## Ac₃AlO₆ (Cmc2₁, no. 36)
r²SCAN, averaged at 300 K results
mean hole effective mass mh*: 3.31 m_e

## Se₂S (P3m1, no. 156)
r²SCAN, averaged at 300 K results
mean hole effective mass mh*: 0.39 m_e

## InGa₃AsP₃ (Pmm2, no. 25)
a calculation of effective masses (r²SCAN on HSE06's structure, without spin-orbit coupling) results
mean hole effective mass mh*: 0.36 m_e
electron density-of-states effective mass: 0.14 m_e
smallest principal value of the conduction-band effective mass tensor: 0.12 m_e
electron effective mass in the heaviest direction: 0.14 m_e
interband spacing to the next-higher band at the electron band edge: 0.29 eV
valence-band DOS effective mass: 1.25 m_e

## NaTlSe₂ (I4/mcm, no. 140)
a calculation of effective masses (r²SCAN on HSE06+D3's structure, without spin-orbit coupling) results
mean hole effective mass mh*: 1.02 m_e
electron density-of-states effective mass: 0.87 m_e
smallest principal value of the conduction-band effective mass tensor: 0.17 m_e
electron effective mass in the heaviest direction: 0.86 m_e
interband spacing to the next-higher band at the electron band edge: 1.38 eV
valence-band DOS effective mass: 2.57 m_e

## PdIBr (P2₁, no. 4)
a calculation of effective masses (r²SCAN on HSE06+D3's structure, without spin-orbit coupling) results
mean hole effective mass mh*: 1.27 m_e
electron density-of-states effective mass: 0.64 m_e
smallest principal value of the conduction-band effective mass tensor: 0.28 m_e
electron effective mass in the heaviest direction: 0.66 m_e
interband spacing to the next-higher band at the electron band edge: 0.59 eV
valence-band DOS effective mass: 1.64 m_e

## LiCrSe₂ (R3̄m, no. 166)
r²SCAN, averaged at 300 K results
mean hole effective mass mh*: 2.13 m_e

## NaBiO₂ (C2/c, no. 15)
PBE, averaged at 300 K results
mean hole effective mass mh*: 0.773 m_e

## TlHF₂ (I4/mcm, no. 140)
r²SCAN, averaged at 300 K results
mean hole effective mass mh*: 1.14 m_e

## defect chalcopyrite Hg2GeSe4 (I-4)
a calculation of effective masses (r²SCAN on HSE06's structure, without spin-orbit coupling) results
mean hole effective mass mh*: 0.74 m_e
electron density-of-states effective mass: 0.11 m_e
smallest principal value of the conduction-band effective mass tensor: 0.11 m_e
electron effective mass in the heaviest direction: 0.13 m_e
interband spacing to the next-higher band at the electron band edge: 1.77 eV
valence-band DOS effective mass: 1.87 m_e

## Ba₃(BO₃)₂ (R3̄c, no. 167)
r²SCAN+rVV10, averaged at 300 K results
mean hole effective mass mh*: 13.96 m_e

## TlSbS₂ (P2₁/m, no. 11)
PBE, averaged at 300 K results
mean hole effective mass mh*: 0.69 m_e

## Hg2SbBr (Pmma)
r²SCAN+D4, averaged at 300 K results
mean hole effective mass mh*: 0.46 m_e

## Na₂Ca₃AgSb₃ (Amm2, no. 38)
a calculation of effective masses (r²SCAN on HSE06's structure, without spin-orbit coupling) results
mean hole effective mass mh*: 0.35 m_e
electron density-of-states effective mass: 0.56 m_e
smallest principal value of the conduction-band effective mass tensor: 0.16 m_e
electron effective mass in the heaviest direction: 1.33 m_e
interband spacing to the next-higher band at the electron band edge: 0.31 eV
valence-band DOS effective mass: 0.53 m_e

## beta-Cu₂HgI₄
r²SCAN+D4, averaged at 300 K results
mean hole effective mass mh*: 1.10 m_e

## AgC4N3 (Ima2)
r²SCAN+D4, averaged at 300 K results
mean hole effective mass mh*: 2.29 m_e

## KMg₂Zn₂P₃ (R3̄m, no. 166)
PBEsol, averaged at 300 K results
mean hole effective mass mh*: 0.47 m_e

## NaAlS₂ (R3̄m, no. 166)
a calculation of effective masses (r²SCAN on HSE06's structure, without spin-orbit coupling) results
mean hole effective mass mh*: 1.20 m_e
electron density-of-states effective mass: 1.02 m_e
smallest principal value of the conduction-band effective mass tensor: 0.35 m_e
electron effective mass in the heaviest direction: 0.90 m_e
interband spacing to the next-higher band at the electron band edge: 2.02 eV
valence-band DOS effective mass: 6.03 m_e

## CaI2 (P-3m1)
r²SCAN, averaged at 300 K results
mean hole effective mass mh*: 0.89 m_e

## Cd₃ZnGe₄O₁₂ (R3̄, no. 148)
r²SCAN, averaged at 300 K results
mean hole effective mass mh*: 7.73 m_e

## beta-GaSe
r²SCAN+rVV10, averaged at 300 K results
mean hole effective mass mh*: 0.38 m_e
observed: hole mass 0.8 m_e (hexagonal, in the basal plane)

## Sr2GaTaO6 (I4/m)
r²SCAN+rVV10, averaged at 300 K results
mean hole effective mass mh*: 1.84 m_e

## 1T-PtS₂
r²SCAN+D4, averaged at 300 K results
mean hole effective mass mh*: 0.80 m_e

## TlMg₂TaO₆ (R3, no. 146)
r²SCAN, averaged at 300 K results
mean hole effective mass mh*: 2.23 m_e

## InSiS (R3̄m, no. 166)
a calculation of effective masses (r²SCAN on HSE06's structure, without spin-orbit coupling) results
mean hole effective mass mh*: 0.67 m_e
electron density-of-states effective mass: 0.23 m_e
smallest principal value of the conduction-band effective mass tensor: 0.24 m_e
electron effective mass in the heaviest direction: 0.25 m_e
interband spacing to the next-higher band at the electron band edge: 1.17 eV
valence-band DOS effective mass: 2.25 m_e